GFN1-xTB (tight binding) predicts that ordered Ge0.25Si0.75 (space group P3m1, #156) (biaxially strained by +1% in the (10-10) plane) has a strain energy per atom of 2.229 meV per atom and a direction-averaged in-plane stress σip (positive for tension) of 1.564 GPa.

DFT (PBE) predicts that ordered TlIn0.5Ga0.5Se2 (space group I-42m, #121) (+3% axial strain in the [001] direction) has an a of 8.193 Å, a c of 6.966 Å, a density ρ of 6.457 g/cm3, a mean nearest-neighbor separation of 2.751 Å, a shortest Se nearest-neighbour distance of 2.484 Å and a longest Se–neighbour distance in the first coordination sphere of 2.663 Å.